Simulation summary

We ran r2SCAN meta-GGA on cubic rubidium hexaiodoplatinate and found that its density is 5.09 g/cm³, its energy above competing phases is -51 meV/atom and its cohesive energy is 2.56 eV/atom.
When Cs3Rb4PdP2 in Cmcm is calculated with r2SCAN meta-GGA, the density is 2.29 g/cm³, the cohesive energy is 1.88 eV/atom and the states at Fermi level is 0.497 per eV per atom.